First-principles data

Formula  System  Functional  Remark  net Ir deposition per ALD cycle at 100 °C [atoms/nm²]  net Ir deposition per ALD cycle at 200 °C [atoms/nm²]
iridium thermal ALD on Ir(111) with [Ir(η⁵-C5H4Me)(η⁴-1,3-C6H8)] as the metal source and H$_2$ as the counter-reactant  doses: 10 Pa for 2 s then 100 Pa for 10 s, with 5 s purges, chd: 1,3-cyclohexadiene  a mean-field microkinetic model on rev-vdW-DF2 (worse than guessing on published processes)  this model missed its lab check; the model has no sink for the precursor's carbon, so any that stays limits growth; no growth of Ir, with solid C favoured; that may be false, as this functional puts deposition too far uphill  0.00  0.00